compound & symmetry & method & result \\
\hline
trigonal As1 Ca1 O6 Rh1 & P-31c, trigonal & DFT (r2SCAN) & 4d orbital population per Rh atom (occupied states) 6.7; centroid of the occupied Rh 4d PDOS (EF = 0) -4.17 eV; 4s orbital population per As atom (occupied states) 0.7; centroid of the occupied As 4s PDOS (EF = 0) -9.83 eV; 4p orbital population per As atom (occupied states) 1.1; centroid of the occupied As 4p PDOS (EF = 0) -6.21 eV \\
monoclinic Bi2 In8 Rh1 & Cm, monoclinic & DFT (r2SCAN) & 4d orbital population per Rh atom (occupied states) 8.5; centroid of the occupied Rh 4d PDOS (EF = 0) -2.46 eV; 5s orbital population per In atom (occupied states) 1.2; centroid of the occupied In 5s PDOS (EF = 0) -5.16 eV; 5p orbital population per In atom (occupied states) 1.8; centroid of the occupied In 5p PDOS (EF = 0) -3.47 eV \\
hexagonal F10 K1 Lu3 & P6_3mc, hexagonal & DFT (r2SCAN) & 3p orbital population per K atom (occupied states) 6.0; barycentre of the filled part of the K 3p band referenced to the valence band edge Ev -9.83 eV; 5d orbital population per Lu atom (occupied states) 1.0; barycentre of the filled part of the Lu 5d band referenced to the valence band edge Ev -2.91 eV; 4f orbital population per Lu atom (occupied states) 14; barycentre of the filled part of the Lu 4f band referenced to the valence band edge Ev -0.37 eV \\
monoclinic Mn12 Rb7 Sb12 & C2/m, monoclinic & r²SCAN+rVV10 & 5p orbital population per Sb atom (occupied states) 4.3; centroid of the occupied Sb 5p PDOS (EF = 0) -2.37 eV \\